LAK on r2SCAN geometries predicts that an O atom (bonded to 2 In and 1 Ga; 2.59 Å from the defect) at an O vacancy holding one H (charge +1; as H on metal; the missing O was bonded to 1 In and 2 Ga; nearest metals Ga at 1.6 Å, In at 2.2 Å, Ga at 2.8 Å, In at 3.4 Å and Ga at 3.6 Å) in In-Ga-O in the amorphous phase (In:Ga at. ratio 1:1) (remark: such values missed their lab check; a learned potential made the glass; includes a lasting rearrangement of the glass) has a quadrupole coupling C_Q of ¹⁷O of 3.62 MHz. LAK on r2SCAN geometries predicts that an O atom (bonded to 2 In and 2 Zn; 3.55 Å from the defect) at an O vacancy holding two H (charge +2; as one H on metal and a hydroxyl; the missing O was bonded to 3 In and 1 Zn; nearest metals In at 2.1 Å, In at 2.1 Å, In at 2.6 Å, Zn at 2.9 Å and In at 3.2 Å) in amorphous In-Zn oxide (In:Zn = 2:1) (remark: such values missed their lab check; a learned potential made the glass) has a quadrupole coupling C_Q of ¹⁷O of 2.41 MHz. LAK on r2SCAN geometries gives an O atom (bonded to 1 In and 2 Ga; 2.95 Å from the defect) (the higher in coupling of 2 such) at an O vacancy holding one H (charge +1; as H on metal; the missing O was bonded to 2 In and 1 Ga; nearest metals Ga at 1.9 Å, In at 2.7 Å, Ga at 3.0 Å, Ga at 3.2 Å and In at 3.2 Å) in In-Ga-O in the amorphous phase (In:Ga at. ratio 1:2) (remark: such values missed their lab check; a learned potential made the glass) a quadrupole coupling C_Q of ¹⁷O of 5.33 MHz. r2SCAN meta-GGA gives an O atom (neighbours Zn at 1.84 Å (which has 4 O), Zn at 1.86 Å (4 O), In at 2.05 Å (5 O); 3.91 Å from the defect) at interstitial H (charge -1; as H on metal; nearest metals Zn at 1.6 Å, In at 2.0 Å, Zn at 2.4 Å, Zn at 2.7 Å and Zn at 3.1 Å) in In-Zn-O in the amorphous phase (In:Zn at. ratio 1:1) (remark: such values missed their lab check; a learned potential made the glass; usually not the lowest form at this charge; includes a lasting rearrangement of the glass) a quadrupole coupling C_Q of ¹⁷O of 4.58 MHz and a field-gradient asymmetry η of 0.55. LAK on r2SCAN geometries predicts that an O atom (bonded to 3 In and 1 Zn at 1.97 to 2.28 Å) in In-Zn-O in the amorphous phase (In:Zn at. ratio 5:1) (melt-quench model no. 5, without defects) (remark: such values missed their lab check; a learned potential made the glass) has a quadrupole coupling C_Q of ¹⁷O of 2.22 MHz. r2SCAN meta-GGA gives an O atom (bonded to 1 In, 1 Ga and 2 Zn; 3.21 Å from the defect) at interstitial H (charge -1; as H on metal; nearest metals Zn at 1.6 Å, Zn at 1.7 Å, In at 2.9 Å, In at 2.9 Å and Zn at 3.0 Å) in amorphous multicomponent oxide with In, Ga and Zn cations in a mole ratio of 1:1:4 (remark: such values missed their lab check; a learned potential made the glass; usually not the lowest form at this charge) a quadrupole coupling C_Q of ¹⁷O of 1.88 MHz and a field-gradient asymmetry η of 0.58. r2SCAN with semicore states gives an O atom (bonded to 3 In and 1 Ga at 2.05 to 2.20 Å) in amorphous multicomponent oxide with In, Ga and Zn cations in a mole ratio of 3:2:1 (melt-quench model no. 7, without defects) (remark: such values missed their lab check; a learned potential made the glass) a quadrupole coupling C_Q of ¹⁷O of -1.97 MHz. HSE06 on r2SCAN geometries gives an O atom (bonded to 2 Ga and 1 Zn; 3.01 Å from the defect) at an O vacancy (charge +2; the missing O was bonded to 2 Ga and 1 Zn; nearest metals Ga at 2.0 Å, Zn at 2.5 Å, Zn at 3.1 Å, Ga at 3.2 Å and Zn at 3.4 Å) in amorphous multicomponent oxide with In, Ga and Zn cations in a mole ratio of 1:3:6 (remark: such values missed their lab check; a learned potential made the glass; includes a lasting rearrangement of the glass) a quadrupole coupling C_Q of ¹⁷O of 4.42 MHz. r2SCAN meta-GGA predicts that an O atom (bonded to 3 Ga; 2.76 Å from the defect) at an O vacancy with one H 2.3 Å away (charge -1; as H on metal; the missing O was bonded to 1 In and 2 Ga; the metals nearest to the vacant site are Ga at 1.5 Å, Zn at 1.6 Å, Zn at 2.3 Å, Ga at 2.5 Å and Ga at 3.0 Å) in amorphous InGaZnO4 (remark: such values missed their lab check; a learned potential made the glass; metals trap two of the electrons, and in HSE06 such forms are almost never as stable as charge +1) has a quadrupole coupling C_Q of ¹⁷O of 4.99 MHz and a field-gradient asymmetry η of 0.28. HSE06 on r2SCAN geometries gives an O atom (bonded to 1 In and 2 Ga; 3.49 Å from the defect) at interstitial H (charge +1; as a hydroxyl; nearest metals Ga at 2.4 Å, Ga at 2.5 Å, Ga at 2.7 Å, Ga at 2.7 Å and In at 3.5 Å) in In-Ga-O in the amorphous phase (In:Ga at. ratio 1:5) (remark: such values missed their lab check; a learned potential made the glass; includes a lasting rearrangement of the glass) a quadrupole coupling C_Q of ¹⁷O of 5.03 MHz. r2SCAN meta-GGA gives an O atom (bonded to 2 In and 2 Zn; 3.36 Å from the defect) at an O vacancy (charge +2; the missing O was bonded to 3 In and 1 Zn; nearest metals In at 2.2 Å, Zn at 2.4 Å, In at 2.4 Å, In at 2.5 Å and Zn at 2.8 Å) in amorphous multicomponent oxide with In, Ga and Zn cations in a mole ratio of 2:1:3 (remark: such values missed their lab check; a learned potential made the glass) a quadrupole coupling C_Q of ¹⁷O of -2.09 MHz and a field-gradient asymmetry η of 0.31. HSE06 on r2SCAN geometries predicts that an O atom (bonded to 2 In, 1 Ga and 1 Zn; 3.35 Å from the defect) at an O vacancy holding one H (charge -1; as H on metal; the missing O was bonded to 3 In and 1 Zn; nearest metals In at 1.6 Å, In at 2.0 Å, Zn at 2.1 Å, In at 2.7 Å and In at 3.4 Å) in amorphous In-Ga-Zn oxide (In:Ga:Zn = 5:1:3) (remark: such values missed their lab check; a learned potential made the glass; it may ionize in a larger cell; metals trap two of the electrons, and in HSE06 such forms are almost never as stable as charge +1) has a quadrupole coupling C_Q of ¹⁷O of -3.09 MHz.